Crystal  Symmetry  Functional  net magnetic moment μ [μB/atom]
diindium monoxide  P$\bar{3}$m1  r2SCAN  0.00